Simulation summary

MACE-MPA-0 (machine-learned potential) run on RhNi2Cu5 in C2/m finished: average volume per atom = 12.1 Å^3/atom
HSE12s run on wurtzite indium(III) antimonide, +1.2% strain applied along the [0001] axis finished: theoretical band gap = 0.31 eV; vs measured: unstrained InSb (sphalerite, F-43m): band gap = 0.18 eV (at Γ)
r2SCAN+rVV10 run on WSbBi in I4/mmm, -0.8% uniaxial strain along [001] finished: lattice parameter a = 3.245 Å, lattice parameter c = 29.09 Å, calculated density = 11.16 g/cm3, avg. NN distance rNN = 2.876 Å, distance from antimony to the closest atom in its first coordination shell = 2.937 Å, longest Sb bond length in the first coordination shell = 3.245 Å
r2SCAN meta-GGA run on LaNiSn2 in Cmcm, -0.8% biaxial strain in the (001) plane finished: lattice parameter a = 4.494 Å, b-axis length = 18.15 Å, lattice parameter c = 4.576 Å, calculated density = 7.740 g/cm3, avg. NN distance rNN = 2.723 Å, distance from nickel to the closest atom in its first coordination shell = 2.470 Å
DFT (PBEsol) run on Mo2Si in P-31m finished: electronic DOS in a window of about ±0.2 eV centered on the Fermi energy = 0.469 states/eV per atom
TPSSh run on Fe4Si3Ge3 in C222 finished: theoretical band gap = 0.66 eV
r2SCAN meta-GGA run on Fe5Sn in P4/mmm finished: electronic DOS in a window of about ±0.2 eV centered on the Fermi energy = 0.609 states/eV per atom, spin polarization near EF = -47.00 %, arithmetic mean of the Voigt and Reuss shear moduli = 49.23 GPa, Young's modulus (Voigt–Reuss–Hill average) = 130.8 GPa, elastic modulus C11 = 160.6 GPa, elastic modulus C12 = 127.4 GPa
HSE06 hybrid DFT run on CuS2O7 in P-1, constrained to the CdS2O7 lattice finished: maximum local spin moment = 0.836 Bohr magnetons
DFT (PBEsol) run on Ir2NiSn in P4/mmm finished: E_f = -0.03 eV atom⁻¹
r2SCAN meta-GGA run on Mg4Ge3Se5Te2 in R3m, -2% biaxial strain in the (0001) plane finished: conduction-band effective mass = 0.26 m_e
GAM run on Zn2Cd2S2SeTe in Aem2 (remark: doubtful) finished: directional harmonic mean hole mass ⟨1/mh*⟩⁻¹ = 0.539 m_e
r2SCAN meta-GGA run on Ag6ZnGa in P-6m2 (remark: doubtful: the k-mesh, or the interpolation on it, may be too coarse) finished: electronic DOS in a window of about ±0.2 eV centered on the Fermi energy = 0.283 states/eV per atom
QSGW run on MgMnSe2 in P-4m2 finished: theoretical band gap = 3.54 eV
r2SCAN+D4 run on C4H5N3O5 in P-1 (remark: doubtful) finished: conduction-band effective mass = 4.86 m_e
HSE06+D3 run on GaSCl in P3m1 finished: theoretical band gap = 3.89 eV
TASK run on NaLi2Rh3S6 in R-3 finished: conduction-band effective mass = 0.64 m_e
r2SCAN meta-GGA run on Ir5Au in Cmmm finished: electronic DOS in a window of about ±0.2 eV centered on the Fermi energy = 1.248 states/eV per atom
r2SCAN meta-GGA run on VNi6Ge6 in P6/mmm finished: average volume per atom = 12.9 Å^3/atom
r2SCAN meta-GGA run on Al3B2Sb5 in I-4m2, -4.5% biaxial (001) strain at constant perpendicular cell length (remark: doubtful: two programs disagree under PBEsol) finished: strain-induced change in total energy = 53.69 meV per atom
SevenNet-l3i5 (machine-learned potential) run on CaMnSb2 in P4/nmm, biaxial ε∥ = +3%, (001) plane finished: average volume per atom = 25.9 Å^3/atom
MACE-MPA-0 (machine-learned potential) run on Ta3As4 in I4/mmm finished: average volume per atom = 17.0 Å^3/atom
HSE06 hybrid DFT run on ZrIrAs in P-43m finished: theoretical band gap = 0.00 eV
r2SCAN-L run on Na2YLaTe4 in P2/m (remark: doubtful) finished: conduction-band effective mass = 0.54 m_e
DFT (PBEsol) run on Mn5Fe2Ni7 in P4/mmm, biaxial ε∥ = +2.4%, (001) plane (remark: doubtful) finished: strain-induced change in total energy = 9.190 meV per atom